Calculated properties

PbSi5N8 in I-4 by PBEsol => theoretical density 5.098 g/cm³, mean nearest-neighbour distance 1.760 Å, lattice parameter along the a axis 6.643 Å, lattice parameter c 6.786 Å, mean distance between the lead site and the 4 closest atoms 2.053 Å